First-principles data

At the PBE+U level, cubic YNiO3 (yttrium nickelate) [Pm-3m, #221] shows a formation energy of -2.14 eV/atom. When Li13Sn5 (P-3m1) is measured, the density is 3.46 g/cm³. At the DFT (PBE) level, Li13Sn5 [P-3m1] shows a density of 3.49 g/cm³, an energy above competing phases of -1 meV/atom, a cohesive energy of 2.45 eV/atom and a states at Fermi level of 0.18 per eV per atom. At the r2SCAN meta-GGA level, hexagonal BaInGa [P63mc, #186] shows a net magnetic moment of 0.00 μB/atom. At the r2SCAN meta-GGA level, tetragonal Tl2BaTe4 [P4/nbm, #125] shows a net magnetic moment of 0.00 μB/atom.